Simulation summary

1. alpha-GaN, Os incorporated on the Ga sublattice, charge 0, spin 1/2, about Cs symmetry, nucleus: Os with 4 N at 1.98 to 2.07 Å, part of the defect and with the most spin: HSE06 (remark: transition-metal guests' couplings missed their lab check; much of the isotropic part may be the PAW potential's error; the PAW potential made test molecules' isotropic parts too large; the orbital term is left out, and may be large; the isotropic part lacks core polarization; in a test radical the isotropic part was over 25% off the all-electron value) smallest-magnitude principal value of the ¹⁸⁹Os hyperfine tensor -46.6 MHz, osmium-189 hyperfine tensor eigenvalue with the second-largest absolute value -113 MHz, ¹⁸⁹Os HFC tensor eigenvalue with the largest absolute value 194 MHz